DFT results

trigonal SbGa3N3As (P3m1)
functional: WC
remark: doubtful: it includes the strain energy of another functional's geometry
heat of formation: 0.1 eV atom⁻¹

tetragonal SrMg2Zn2 (I4/mmm)
functional: DFT (PBEsol)
heat of formation: -0.2 eV atom⁻¹

tetragonal Ir2MgAl (P4/mmm)
functional: DFT (PBEsol)
heat of formation: -0.6 eV atom⁻¹

tetragonal CuGaBr4 (I-4)
functional: r2SCAN meta-GGA
heat of formation: -0.9 eV atom⁻¹

TiCo4Al3 (I4/mmm)
functional: DFT-LDA
remark: doubtful: it includes the strain energy of another functional's geometry
heat of formation: -0.7 eV atom⁻¹

monoclinic Ca5MgSSe5 (Cm)
functional: WC
remark: doubtful: it includes the strain energy of another functional's geometry
heat of formation: -1.9 eV atom⁻¹

orthorhombic NbNi5 (Cmmm)
functional: HSE06 hybrid DFT
heat of formation: -0.1 eV atom⁻¹

tetragonal TaAu3Al2 (P4/mmm)
functional: optPBE-vdW
heat of formation: -0.2 eV atom⁻¹

tetragonal HgSnBi2 (I-42d)
functional: HSE06 hybrid DFT
remark: doubtful: it includes the strain energy of another functional's geometry
heat of formation: 0.1 eV atom⁻¹

ScBi3Se4Te2 (Cm)
functional: r²SCAN+rVV10
remark: doubtful: it includes the strain energy of another functional's geometry
heat of formation: -0.7 eV atom⁻¹

cubic ordered V3Ge0.5Sn0.5 (Pm-3)
functional: r2SCAN meta-GGA
heat of formation: -0.2 eV atom⁻¹

MgIn3O (Pm-3m)
functional: r²SCAN+rVV10
heat of formation: -0.2 eV atom⁻¹

CsKNaSb (P-3m1)
functional: r2SCAN meta-GGA
heat of formation: -0.6 eV atom⁻¹

rhombohedral MgIn2HfO6 (R3)
functional: r²SCAN+D3(BJ)
heat of formation: -2.6 eV atom⁻¹

monoclinic Pt3TeS5 (Cm)
functional: r2SCAN meta-GGA
remark: doubtful: it includes the strain energy of another functional's geometry
heat of formation: -0.4 eV atom⁻¹

trigonal TlMgInCl6 (P312)
functional: LAK
remark: doubtful: it includes the strain energy of another functional's geometry
heat of formation: -1.7 eV atom⁻¹

tetragonal Ir4PdAuZn6 (I4/mmm)
functional: r²SCAN+D3(BJ)-ATM+SOC
remark: doubtful: it includes the strain energy of another functional's geometry
heat of formation: -0.3 eV atom⁻¹

tetragonal HfTaAg (P4/nmm)
functional: DFT (PBEsol)
heat of formation: -0.1 eV atom⁻¹

orthorhombic ordered Ba0.5Sr0.5MgSi0.5Ge0.5 (Imm2)
functional: HSE06 hybrid DFT
heat of formation: -0.5 eV atom⁻¹

RhCo2Al4 (R-3m)
functional: DFT (PBEsol)
heat of formation: -0.6 eV atom⁻¹

ScRu2P2 (I4/mmm)
functional: HSE06 hybrid DFT
remark: doubtful: it includes the strain energy of another functional's geometry
heat of formation: -1.2 eV atom⁻¹

tetragonal Ti4As5 (I4/m)
functional: DFT (PBEsol)
heat of formation: -0.8 eV atom⁻¹

triclinic ZnTlF6 (P-1)
functional: PET-MAD-S 1.6 (machine-learned potential)
remark: doubtful: it includes the strain energy of another functional's geometry
heat of formation: -1.9 eV atom⁻¹

In2GaAl3As6 (P3m1)
functional: SOGGA
heat of formation: -0.2 eV atom⁻¹